DFT results

YAu3Al2 (Cmmm) was studied in r2SCAN meta-GGA, where its heat of formation equals -0.67 eV/atom. Within r2SCAN meta-GGA, BiP₂O₆ (Cmcm, #63) is found to have a luminous transmittance of a 10 nm thick film of 98 %, a width of the hyperbolic region of 1.22 eV and a mean imaginary dielectric constant ε₂ due to interband transitions at wavelengths of 800 to 2500 nm of 0.01. Within r2SCAN meta-GGA, Mg₁₄AlSi (P6̄m2, #187) is found to have an ω_p of 5.25 eV, a square root of the mean-square Fermi velocity of 7.48 ×10⁵ m/s, an interconnect figure of merit ρλ of 14.1 ×10⁻¹⁶ Ω m², a minimum plasma frequency of 5.11 eV, a largest principal plasma frequency of 5.52 eV and a resistivity–mean free path product along the best axis of 13.0 ×10⁻¹⁶ Ω m². Within r2SCAN meta-GGA, VWAs₄ (Cm, #8) is found to have a magnetisation μ_0M of 0.083 T and a P(E_F) of 24 %. C₉H₈N₂O₇S (P1̄, #2) was studied in r2SCAN+rVV10, where its hole effective mass along the b axis equals 4.0 m0 and its hole eff. mass (9° from c) equals 24 m0. Within r2SCAN+rVV10, NaTlNpCl₅ (C2/c, #15) is found to have a heat of formation of -2.01 eV/atom. Within r2SCAN meta-GGA, WC-type chromium monocarbide is found to have a shortest Cr–C bond length of 2.03 Å. Within r2SCAN+rVV10, C₆H₁₆BrN (P2₁, #4) is found to have a ratio of bulk modulus to shear modulus of 2.21, a longitudinal speed of sound of 3.53 km s⁻¹, a transverse acoustic velocity of 1.87 km s⁻¹, a mean sound speed of 2.09 km s⁻¹, a Θ_D of 302 K and a minimum lattice thermal conductivity κ_min of 0.95 W/(m K).